According to PBEsol, CdScCsCl6 in P312, no. 149 has an arithmetic mean of the Voigt and Reuss shear moduli of 5.93 GPa, a modulus of elasticity (Hill average) of 15.85 GPa, a C11 of 30.63 GPa, a C12 of 15.70 GPa and a C13 of 11.50 GPa.
At the PBEsol0 level, an indium substitutional on silver in SnHgAg2Se4 in Pmn2_1, no. 31 (1 out of 8) shows a calculated widest gap in the density of states around E_F of 1.218 eV and a calculated HOMO-LUMO energy gap ΔE_HL of 1.218 eV.
At the r2SCAN+D3(BJ) level, MoZrPdSe6 in Cm, no. 8 shows an E_f of -0.8 eV atom⁻¹.
According to LDA, a bismuth substitutional on tellurium in Sn3S3Se2Te in P1, no. 1 (1 out of 4) (remark: doubtful: it includes the strain energy of another functional's geometry) has a substitution energy of 0.5 eV.
At the rVV10 level, a sheet of GaTe in R-3m (3 layers) shows an ionisation energy of 4.8 eV. As measured, GaTe (C2/m) has an ionisation energy of 4.95 eV.
At the r2SCAN+SOC level, a neutral Cu vacancy (site 3 of 5) in Pt4NiCu11 in Fmmm (32-atom cell, from the pure elements) (remark: doubtful: it includes the strain energy of another functional's geometry) shows a formation energy E_f of 1.3 eV.
According to r2SCAN, CaPdZn11 in P-1 has a lattice parameter a of 5.132 angstrom, a b-axis lattice constant of 6.702 angstrom and a length of lattice vector c of 6.802 angstrom.
At the LDA level, an ultrathin sheet of Ta2HfTe6 in C2/m, no. 12 (1-layer) (remark: doubtful: it includes the strain energy of another functional's geometry) shows an E_f of -0.4 eV atom⁻¹.
According to mBEEF, a neutral magnesium-on-strontium antisite defect in Al2AgMgSr in Imm2, no. 44 (25-site supercell) has a density of states N(E) averaged over approximately E_F ± 0.4 eV of 0.433 states/eV per atom.
According to LDA, Sn2In3Ag2(110) in C2/m, no. 12 (8.4 Å thin film) has a work function of 4.3 eV.
According to PET-OMAD-S+D3(BJ) (machine-learned potential), a sheet of Hf4TiSSe9 in Cm (1 layer) has a cleavage energy E_cl of 0.7 J/m2.
According to HSEsol, the (110) surface of Co2Pd2Ni in I4mm (3.7 Å film) has a magnetic moment per atom of 1.1 μ_B/atom.
At the LDA level, Bi2CdK4(11-20) in R-3m, no. 166 (12.2 Å thin film) shows an EA of 2.9 eV.
According to SevenNet-l3i5 (machine-learned potential), Ba4Mg4AsP3O2 in Amm2 has a mean atomic volume of 24 A^3/atom.
According to r2SCAN, PtVHf2(110) in P4/mmm, no. 123 (6.9 Å thin film) has a surface energy per unit area of 1.7 J/m2.
According to r2SCAN+D3(BJ)-ATM, a sulfur substitutional on arsenic (site 2 of 5) in Al3In4P2As5 in P1, no. 1 (1 out of 10) has a calculated widest gap in the density of states around E_F of 1.148 eV and a calculated HOMO-LUMO energy gap ΔE_HL of 0.000 eV.
At the r2SCAN+rVV10 level, Al2GaIn3N6 in R3, no. 146 shows a calculated widest gap in the density of states around E_F of 1.162 eV and a calculated HOMO-LUMO energy gap ΔE_HL of 1.162 eV.
According to HSE06, NiNbSi(100) in P4/nmm, no. 129 (3.5 Å thin film) (remark: doubtful: it includes the strain energy of another functional's geometry) has a surface energy per unit area of 2.7 J/m2.
According to SevenNet-l3i5 (machine-learned potential), ZnHg2S3 in Cmc2_1, no. 36 has a mean atomic volume of 25 A^3/atom.
According to HISS, a tin substitutional on zinc in Zn4Cu3Au in P4/mmm, no. 123 (1 out of 16) (remark: doubtful: it relaxed to a cell whose proportions differ from the given one's by over 8%) has a density of states N(E) averaged over approximately E_F ± 0.4 eV of 0.195 states/eV per atom.
At the r2SCAN+rVV10 level, a silver substitutional on magnesium in Fe4TiMg in F-43m, no. 216 (1 out of 4) (remark: doubtful: it includes the strain energy of another functional's geometry) shows a substitution energy of 0.2 eV.
At the HSE06 level, a chlorine substitutional on nitrogen (site 2 of 2) in Cr4Nb4CN3 in Amm2, no. 38 (1 out of 6) shows a density of states N(E) averaged over approximately E_F ± 0.4 eV of 0.258 states/eV per atom.
According to r2SCAN+SOC, a neutral B-on-Pt antisite (3-fold site) in Pt9Cu3B5 in P-62m (34-atom cell, from the pure elements) (remark: doubtful: it includes the strain energy of another functional's geometry) has a formation energy E_f of 2.7 eV.
At the HSE06 level, Mo substituting for Zr in ZrSiO4 in I41/amd (1 in 6) (remark: doubtful: it includes the strain energy of another functional's geometry) shows a substitution energy of 7.5 eV.